Simulation summary

* ScSbSe, (110) film, about 11 Å thick (on the ordered crystal's own axes), with Y for the outermost Sc: HSE06 hybrid DFT density of states within about 0.2 eV of the Fermi level 0.284 states/eV per atom
* hexagonal Al3Nb2Ru (P63/mmc), (10-10) surface, 4.5 Å thick: HSE06 hybrid DFT density of states within about 0.2 eV of the Fermi level 0.290 states/eV per atom
* VCr8 (I4/mmm): HSE12s density of states within about 0.2 eV of the Fermi level 0.398 states/eV per atom
* hexagonal Ba3NSn (P63/mmc), (11-20) surface, 7.6 Å thick: r2SCAN meta-GGA density of states within about 0.2 eV of the Fermi level 0.970 states/eV per atom